First-principles data

crystal & space group & system & method & remark & result \\
\hline
Li3Nb7O19 & P63/m & - & r2SCANh & - & magnetic moment 0.0 μB per atom \\
SiS2 & P21/c & - & r2SCAN+rVV10 & - & BTE-calculated LTC along the a axis at 300 K using r2SCAN 1.55 W/m-K; lattice contribution to the thermal conductivity along b at 300 K (Boltzmann transport, r2SCAN meta-GGA) 4.86 W/m-K; lattice thermal conductivity along the c axis at 300 K (BTE, r2SCAN) 8.10 W/m-K; phonon mean-free-path at a normalised accumulated thermal conductivity of 0.5 at 300 K (Peierls–Boltzmann equation, r²SCAN) 22.2 nm; direction-averaged phonon thermal conductivity of the isotopically pure crystal at 300 K from the Boltzmann transport equation with r2SCAN 4.81 W/m-K; Γ_4ph/Γ_total of heat-carrying phonons at 300 K (r2SCAN, BTE) 9.9 % \\
Mg30CrVO32 & P4/mmm & - & r2SCAN+U & the magnetic order is undecided & magnetic moment 0.0 μB per atom \\
La3GaO6 & Cmc21 & - & r²SCAN & - & r2SCAN full-QHA average linear CTE at 300 K 9.7 ×10⁻⁶ K⁻¹; fraction of the positive contribution to thermal expansion canceled by modes with negative Grüneisen parameters at 300 K (r2SCAN) 0.00 % \\
Al2Hf5N3 & R-3m & - & Ziman's formula (on r2SCAN's electron-phonon coupling, with PBEsol's spin-orbit correction) & - & temperature coefficient of the phonon-limited resistivity at 300 K (r2SCAN, with any spin-orbit correction) 0.403 % per K \\
SrZrGeO5 & C2/c & - & HSE & - & calculated band gap E_g 5.5 eV \\
SrGa12O19 & P63/mmc & - & HSE & - & calculated smallest direct gap 4.02 eV \\
UIr2Si2 & I4/mmm & - & r²SCAN & - & enthalpy of formation -1.0 eV atom⁻¹ \\
Sc2(TeO3)3 & P21/c & gap: HSE06, wavelength: 365, pitch: 164, height: 229 & r2SCAN with the gap of HSE06, with independent particles & - & n_film(365 nm) 2.15; Im(ñ) of the film at 365 nm 0.00 \\
W3Ni2N & P4132 & - & G0W0@r2SCAN & - & excited-electron lifetime at 2 eV from one-shot GW 9.5 fs; electron inelastic mean free path λ at 2 eV in the G0W0 approximation 1.3 nm; electron inelastic mean free path λ at 5 eV in the G0W0 approximation 0.4 nm; quasihole lifetime at 2 eV from one-shot GW 3.5 fs; inelastic mean free path (IMFP) of 2 eV holes from G₀W₀ 0.3 nm \\
Er2NiSn6 & Cmmm & - & r²SCAN & - & atomic volume 24 Å³ per atom \\
Cr8O21 & P-1 & - & r2SCAN+U with independent particles and r2SCAN+U's gap & - & polarization anisotropy of the absorption onset 0.37 eV; ε_∞ (IPA) 5.93; α at λ = 589 nm 4.61 per μm; photovoltaic efficiency limit for an absorber thickness of 50 nm 13.4 % \\
CaHgCd2Se4 & I-42m & - & HSE & - & calculated band gap E_g 1.8 eV \\
(111)-oriented LaHgSn2 surface & P4/mmm & - & r²SCAN & - & specific surface energy 0.6 J/m² \\
Cd2Zn2TeSe3 & C2 & - & HSEsol & - & enthalpy of formation -0.7 eV atom⁻¹ \\
wolframite-type MnMoO4 & - & - & a symmetry test for piezoelectricity & - & maximum electromechanical coupling coefficient k_t² 0.0 %; largest d_33 over all crystal orientations 0.0 pC/N; unsigned longitudinal piezoelectric modulus d in the c direction 0.0 pC/N; maximum longitudinal piezoelectric stress coefficient 0.00 C m⁻²; maximum e31,f 0.00 C m⁻²; highest longitudinal piezoelectric g constant 0.0 mV m/N \\
CuAlTe2 & I-42d & - & r²SCAN & - & lattice contribution to the thermal conductivity at 300 K, maximized over direction (Boltzmann equation, r2SCAN functional) 9.92 W/m-K \\
(11-20)-oriented NiAs-type PtPb surface & - & - & r²SCAN & - & specific surface energy 0.8 J/m² \\
In6Se7 & P21/m & - & r2SCAN+rVV10 & - & spectral width of the hyperbolic region 0.00 eV; C* value in CIELAB colour space 3; lightness L* 67; colour coordinate a* 0.00; CIELAB yellow-blue coordinate b* -3; planar-surface α_s 64 % \\
Li2MgSiTe4 & I-42m & - & full matrix elements in PBEsol, on HSE06's bands & - & μ_n computed using full matrix elements 130 cm2/V·s \\
Sr6BiAl(BO3)6 & R-3 & - & r²SCAN & - & enthalpy of formation -2.9 eV atom⁻¹ \\
Bi3GaO6 & Cmc21 & - & r2SCANh & - & calculated band gap E_g 3.7 eV \\
Sc5WRu6 & Cmmm & - & Meep, on r2SCAN & - & photomask dense-line image contrast 90.8 %; mask-induced best-focus difference between two pitches 12.9 nm \\
(11-1)-oriented Ag2ZnMnO4 surface & P2/m & - & r2SCAN+U & - & ionization energy 5.4 eV \\
MoIr3 & P63/mmc & - & r²SCAN & - & rms Fermi velocity 5.51 10⁵ m/s; intraband plasma frequency for a-axis polarisation 5.50 eV; unscreened plasma frequency along b 5.50 eV; Drude plasma frequency for E ∥ c 5.82 eV \\
GeSeS & I212121 & - & HSE & - & calculated band gap E_g 3.0 eV \\
MnGaSnO5 & Pnnm & - & r2SCAN+U & - & max. atomic moment 3.40 μB; saturation magnetization 0.00 T; energetic preference for ferromagnetism over the lowest-lying alternative ordering -31 meV per magnetic atom \\
In2SnS & I-42d & - & r²SCAN & - & crystallographic density D_x 5.08 g cm⁻³; formation energy with respect to competing phases 65 meV atom⁻¹; crystal binding energy relative to isolated atoms 3.06 eV atom⁻¹ \\
(10-14)-oriented La2PSe surface & R-3m & - & r²SCAN & - & specific surface energy 0.7 J/m² \\
PbGa2O4 & Ama2 & - & r²SCAN & - & BTE-calculated LTC along the a axis at 300 K using r2SCAN 1.16 W/m-K; lattice contribution to the thermal conductivity along b at 300 K (Boltzmann transport, r2SCAN meta-GGA) 1.32 W/m-K; lattice thermal conductivity along the c axis at 300 K (BTE, r2SCAN) 1.14 W/m-K; phonon mean-free-path at a normalised accumulated thermal conductivity of 0.5 at 300 K (Peierls–Boltzmann equation, r²SCAN) 3.1 nm; direction-averaged phonon thermal conductivity of the isotopically pure crystal at 300 K from the Boltzmann transport equation with r2SCAN 1.21 W/m-K; Γ_4ph/Γ_total of heat-carrying phonons at 300 K (r2SCAN, BTE) 29.5 % \\
Tm6Ni2Si & Immm & - & r2SCAN, for the best-conducting or the mean polarisation & above a zero of ε1 at 1.89 eV that is too damped to count & lowest plasmon energy (best-conducting or mean polarization) 14.11 eV \\
CsHg2 & Imma & no spin & r²SCAN & - & crystallographic density D_x 7.72 g cm⁻³; crystal binding energy relative to isolated atoms 0.83 eV atom⁻¹; density of states at the Fermi energy 0.647 per eV per atom \\